Computed values

r2SCAN+rVV10 gives the etch step (*O)2SiF2 + CF4(g) → (*O)SiF3 + *OCF3 (CF4 breaking the Si-O back bond) on α-quartz SiO2(0001) slab terminated with 9.7 fluorine atoms per nm² (cell area 1.44 nm²) (remark: one edge is a state of the slab's back) an energy of the highest occupied state of the initial slab, referenced to vacuum of -9.36 eV and a slab conduction band minimum (CBM) including surface states, relative to vacuum, before reaction of -2.79 eV.

r2SCAN+rVV10 predicts that the etch step (*Si)GeCl3 + HCl(g) → *SiH + GeCl4(g) (HCl breaking the last Ge-Si back bond) on H/Si(111) at a coverage of one H on every top-layer Si atom (cell area 1.15 nm²) (remark: its k-points omit Γ, so the gap may be too wide) has an energy of the highest occupied state of the initial slab, referenced to vacuum of -5.73 eV, a slab conduction band minimum (CBM) including surface states, relative to vacuum, before reaction of -4.30 eV and a highest occupied orbital energy ε_HOMO of the slab relative to E_vac (post-step, any volatile product removed) of -5.05 eV.